Calculated properties

Compound & Space group & Method & Result \\
\hline
WNb12O33 & C2, no. 5 & Meep, on r²SCAN with the gap of HSE06 & polarization contrast ratio of the wire grid at a wavelength of 248 nm 16.0 dB; wire grid polariser transmission at 248 nm 54 % \\
Sn3Os4Ru4W12Ta4Ti3 & Cmmm, no. 65 & Meep, on r²SCAN & polarization contrast ratio of the wire grid at a wavelength of 248 nm 35.9 dB \\
WLaB4 & Pbam, no. 55 & Meep, on r²SCAN with the gap of HSE06 & polarization contrast ratio of the wire grid at a wavelength of 248 nm 38.6 dB; wire grid polariser transmission at 248 nm 42 % \\